monoclinic MoNiIrSi2 (molybdenum nickel iridium silicide) (Pm, monoclinic)
functional: r2SCAN meta-GGA
density: 10.06 g/cm³
energy above competing phases: 60 meV/atom
cohesive energy: 5.89 eV/atom
states at Fermi level: 0.55 per eV per atom